Calculated properties

Sc2S3 (P-3m1) by PET-OMAD-S+D3(BJ) (machine-learned potential) → volume 19.6 Å^3/atom
Tl2H2I3Br (Fmm2), -1% biaxial strain in the (001) plane by r²SCAN → strain energy 0.596 meV/atom, average in-plane stress (tensile positive) -0.299 GPa
Hf₃Ge (Pm3̄m, #221) by r²SCAN → formation energy per atom -0.27 eV per atom
ZnHg₂CdTe₂S₂ (Cm, #8) by r²SCAN → highest Γ-point phonon frequency of the simulation cell 274.6 cm⁻¹, alloy formation enthalpy from the Cm parent compounds CdHg₂ZnTe₄ and CdHg₂ZnS₄ 52.48 meV/atom
GeSbTe₃ (R3m, #160), -2.4% strain applied along the [11̄00] axis by rVV10 → density of states within about 0.2 eV of the Fermi energy 0.583 states/eV per atom, strain energy 1.587 meV/atom, axial stress under uniaxial loading (tensile positive) -0.526 GPa
Cu₂V (Cmcm, #63) by PBEsol → formation energy per atom 0.16 eV per atom
YSc5C4 (C2/m) by r²SCAN → formation energy per atom -0.60 eV per atom
HfLi2 (P6/mmm) by PBEsol → volume 18.2 Å^3/atom